Simulation summary

SrGa6 (P4/mmm)
functional: r2SCAN meta-GGA
states at the Fermi level: 0.30 per eV per atom

Ba2In4GaGe3 (P-4m2, no. 115)
functional: r2SCAN meta-GGA
absorption of a small sphere in water (400 to 700 nm): 13 μm²/μm³
absorption of a small sphere in water (700 to 1350 nm): 4.6 μm²/μm³

Fe2Rh4GaAl (P4/mmm, no. 123)
functional: r2SCAN meta-GGA
net magnetic moment: 1.1 μB/atom

Ta2VO6 (P-31m)
functional: r2SCAN+U
nearest neighbours (Ta–O): 1.99 Å
nearest neighbours (V–O): 2.20 Å

Y4RuCl4 (C2/c)
functional: r2SCAN+rVV10 shifted to the HSE06 gap
refractive index at long wavelengths: 3.01
electronic permittivity: 9.04
refractive index at 589 nm: 3.32
birefringence at long wavelengths: 0.152
birefringence at 589 nm: 1.074
onset of direct absorption at 1 per μm: 1.29 eV

Na2PaUSe4 (P2/m, no. 10)
functional: r2SCAN+rVV10
computed band gap: 0.0 eV

MoNi2B4 (Immm, no. 71)
functional: r2SCAN meta-GGA
mean interband ε2 from 800 to 2500 nm: 36

GeAs2O4 (P21/c, no. 14)
functional: r2SCAN meta-GGA
field gradient Vzz (Ge): -18.1 ×10²¹ V/m²
field gradient's asymmetry (Ge): 0.58
quadrupole coupling size (Ge): 85.8 MHz
highest NQR line (Ge): 13.9 MHz